Computed values

Formula & Symmetry & lab value & Functional & Modulus of rigidity [GPa] & Young's modulus [GPa] \\
\hline
Ni3Al4O9 & P-1 & - & DFT-r2SCAN & 111 & 281 \\
lithium lanthanum nitride Li$_{3}$LaN$_{2}$ & Pmc2$_{1}$ & - & DFT-r2SCAN & 46 & 114 \\
lanthanum manganese gallium selenide La$_{3}$MnGaSe$_{7}$ & P6$_{3}$ & - & r2SCAN+rVV10 & 26 & 66 \\
Hf$_{2}$Ti$_{4}$HgC$_{4}$Cl$_{3}$ & P$\bar{3}$m1 & - & DFT-PBEsol & 39 & 98 \\
(N$_{2}$O)(SO$_{2}$F$_{2}$)$_{2}$ & P1 & - & r2SCAN+rVV10 & 6 & 15 \\
aluminum molybdenum rhenium nitride Al$_{4}$Mo$_{5}$ReN$_{12}$ & Amm2 & - & DFT-r2SCAN & 197 & 480 \\
ZnIn$_{4}$As$_{4}$Te & Cc & - & DFT-r2SCAN & 27 & 68 \\
intermetallic Nd$_{2}$IrCu & P2$_{1}$/m & - & DFT-r2SCAN & 25 & 67 \\
KC$_{3}$ON$_{4}$H & C2/c & - & DFT-r2SCAN & 14 & 35 \\
Zr6Pd16Al7 & Fm-3m & - & DFT-r2SCAN & 65 & 172 \\
calcite calcium carbonate & R$\bar{3}$c & shear modulus 31.7 GPa (calcite), Young's modulus 84 GPa (calcite, polycrystal, quasi-isotropic average) & DFT-r2SCAN & 34 & 89 \\
intermetallic Ta$_{24}$Os$_{5}$Ir$_{3}$ & Im$\bar{3}$ & - & DFT-PBEsol & 126 & 327 \\
strontium calcium manganese oxide SrCa$_{3}$Mn$_{8}$O$_{16}$ & Pm & - & r2SCAN+U & 75 & 187 \\
half-Heusler TiCoAs & F$\bar{4}$3m & - & DFT-r2SCAN & 100 & 253 \\
WIr7 & Fm-3m & - & DFT-r2SCAN & 243 & 600 \\
calcium aluminum vanadium oxide Ca$_{5}$Al$_{6}$V$_{4}$O$_{24}$ & I4$_{1}$22 & - & DFT-r2SCAN & 77 & 193 \\
Gd2SiO5 & P21/c & - & DFT-r2SCAN & 58 & 152 \\
NbS$_{2}$Br$_{2}$ & C2/m & - & DFT-r2SCAN & 11 & 26 \\
intermetallic La$_{8}$CoNi$_{3}$ & Pm & - & r2SCAN+rVV10 & 13 & 35 \\
Mg3Se2S & C2 & - & r2SCAN+rVV10 & 18 & 49 \\
SbP$_{8}$ & C2/m & - & r2SCAN+rVV10 & 19 & 49 \\
Co$_{4}$P$_{3}$S & Pm & - & r2SCAN+rVV10 & 96 & 244 \\
Bi$_{2}$Ta$_{4}$Ti$_{2}$K & I4/mmm & - & DFT-r2SCAN & 36 & 93 \\
Cd$_{30}$SnSe$_{24}$S$_{8}$ & P$\bar{4}$3m & - & r2SCAN+rVV10 & 14 & 38 \\
MgNiCu & Imma & - & DFT-r2SCAN & 55 & 143 \\
Dy2CF2 & P-3m1 & - & r2SCAN+rVV10 & 81 & 203 \\
sodium titanium oxide NaTi$_{2}$O$_{3}$ & P$\bar{3}$m1 & - & DFT-r2SCAN & 86 & 215 \\
Li2Hf3N4 & R-3m & - & DFT-r2SCAN & 143 & 342 \\
intermetallic ScZr$_{2}$Ru$_{4}$Bi & I4/mmm & - & r2SCAN+rVV10 & 92 & 237 \\
Ta$_{5}$Ge$_{3}$B & P6$_{3}$/mcm & - & DFT-r2SCAN & 123 & 311 \\
CaMnGeO$_{4}$ & P2$_{1}$/c & - & r2SCAN+U & 39 & 105 \\
cesium copper palladium chloride Cs$_{2}$CuPdCl$_{5}$ & P4/mmm & - & DFT-r2SCAN & 9 & 25 \\